Calculated properties

Crystal  System  Theory  Remark  Result
α-quartz germanium dioxide  N_O–Al_Ge complex, charge 0, spin 1, about C1 symmetry, nucleus: O with 2 Ge at 1.74 Å, 3.05 Å from the atom with the most spin  r²SCAN on HSE06 geometries  in a test radical the isotropic part was over 25% off the all-electron value  ¹⁷O Fermi contact term -4.17 MHz; uniaxial hyperfine constant b of the oxygen-17 nucleus (A∥ = a + 2b) -1.28 MHz
baddeleyite (zirconia)  Rh_Zr defect, charge -2, spin 1/2, about C1 symmetry, nucleus: O with 3 Zr at 2.08 to 2.16 Å, 2.56 Å from the atom with the most spin  HSE06  this charge is never the stable one  p-orbital spin population in the atom's PAW sphere 0.020 electrons